Crystal, Symmetry, Method, Result
Li2BeSnTe4, "I-42m, #121", r2SCAN+rVV10, net spin moment 0.00 μB per atom
ScB4, P4/mbm, r²SCAN, r.m.s. velocity on the Fermi surface 5.78 10⁵ m/s; unscreened plasma frequency along a 2.77 eV; unscreened plasma frequency along b 2.77 eV; Drude plasma frequency for E ∥ c 4.08 eV